Task: estimate the PBE result for a (101)-oriented surface of manganese distannide (space group I4/mcm, #140) (4.1 Å film).
Answer: magnetic moment per atom 1.02 μ_B/atom

Q: What does PBE give for a (11-20)-oriented surface of RuCuAl4 (space group R-3m, #166) (6.1 Å film) (remark: doubtful: it includes the strain energy of another functional's geometry)?
A: The specific surface energy is 1.48 J/m^2.

Q: What does HSE06 give for iron arsenic sulfide (space group P21/c, #14)?
A: The theoretical E_g^dir is 1.709 eV.
In the lab, it shows a band gap of 0.78 eV.

Q: What does PET-MAD-S 1.6 (machine-learned potential) give for the neutral Ba vacancy in BaAl4 (space group I4/mmm, #139) (under +1.5% of biaxial strain in the (001) plane, 25-atom cell, Al-rich)?
A: The defect formation energy is 1.78 eV.